Calculated properties

DFT-r2SCAN run on HfZr2O6 (space group No. 164) finished: density = 7.721 g/cm³, mean distance to the nearest neighbour = 2.194 Å, lattice constant a = 3.591 Å, lattice constant c = 8.798 Å, mean distance from the Hf site to its 8 nearest neighbours = 2.192 Å
rev-vdW-DF2 run on ZnSnO2 (space group No. 129) finished: density = 5.936 g/cm³, mean distance to the nearest neighbour = 2.079 Å, lattice constant a = 3.887 Å, lattice constant c = 8.003 Å, mean distance from the Zn site to its 4 nearest neighbours = 2.020 Å
DFT-PBE run on ordered Sc0.5In0.5N (space group No. 59) finished: density = 6.340 g/cm³, mean distance to the nearest neighbour = 2.264 Å, lattice constant a = 3.280 Å, lattice constant b = 4.625 Å, lattice constant c = 6.485 Å, mean distance from the In site to its 6 nearest neighbours = 2.340 Å
DFT-PBE run on SrGaGeH (space group P3m1) finished: density = 4.834 g/cm³, lattice constant a = 4.265 Å, lattice constant c = 5.037 Å, mean distance from the Sr site to its 3 nearest neighbours = 2.499 Å